Computed values

AgAl6 (space group R-3m) by hybrid DFT (HSE06) => density of states within about 0.4 eV of the Fermi energy 0.290 states/eV per atom
Ru₃HfSc₂ (space group #123), neutral interstitial hydrogen atom, 24-atom cell by r2SCAN+SOC => density of states within about 0.4 eV of the Fermi energy 0.557 states/eV per atom
RhZrMg (space group #129), substitutional lead impurity at the magnesium site, 1 in 18 by DFT-PBEsol => density of states within about 0.4 eV of the Fermi energy 0.587 states/eV per atom
Y₄SiSeS₂ (space group #10), substitutional lutetium impurity at the yttrium site (next to 3 S, 1 Se and 2 Si), 1 in 16 by DFT-PBEsol => density of states within about 0.4 eV of the Fermi energy 0.323 states/eV per atom
InNi₄U (space group #216), substitutional lead impurity at the indium site, 1 in 4 by DFT-PBEsol (remark: doubtful) => density of states within about 0.4 eV of the Fermi energy 1.667 states/eV per atom, net spin magnetic moment per cell 2.17 μ_B, largest atomic spin magnetic moment 0.629 μ_B
Hf₄S₃Se₄Te (space group #156) by rVV10 => density of states within about 0.4 eV of the Fermi energy 0.218 states/eV per atom
keithconnite (Pd₂₀Te₇), substitutional iron impurity at the palladium site (site 1 of 4), 1 in 20 by DFT (r2SCAN) => density of states within about 0.4 eV of the Fermi energy 0.442 states/eV per atom, spin polarisation near the Fermi level -7.33 %, net spin magnetic moment per cell 3.41 μ_B, largest atomic spin magnetic moment 3.213 μ_B
MoRh3Al2 (space group P4/mmm) by DFT-PBEsol => density of states within about 0.4 eV of the Fermi energy 0.428 states/eV per atom, shear modulus (VRH average) 135.1 GPa, modulus of elasticity (Hill average) 341.2 GPa, C11 437.8 GPa, C12 115.6 GPa, C13 174.6 GPa